Simulation summary

When the AcO(100) surface in F-43m, No. 216 is calculated with r2SCAN+rVV10 (remark: may be polar), the E_surf is 0.55 J m-2.
When the InSc3BaO2(001) surface in P4/nmm, No. 129 is calculated with r²SCAN, the E_surf is 0.21 J m-2.
We ran r²SCAN on the BeFe(110) surface in P4/mmm, No. 123 and found that its E_surf is 2.56 J m-2.
We ran r2SCAN+rVV10 on the (100) surface of LaBr2Cl in P21/m and found that its E_surf is 0.24 J m-2.
We ran r²SCAN on the Bi3Ca2Sr2K3F20(115) surface in Amm2, No. 38 and found that its E_surf is 0.34 J m-2.
We ran r2SCAN+rVV10 on the PdBa2H4(001) surface in P2_1/m, No. 11 and found that its E_surf is 0.55 J m-2.
When the InPtMg2(10-11) surface in P6_3/mmc, No. 194 is calculated with r²SCAN, the E_surf is 1.06 J m-2.
When the Si2CN4(001) surface in P4_2/m, No. 84 is calculated with r²SCAN (remark: perhaps lowered by a distortion), the E_surf is 1.01 J m-2.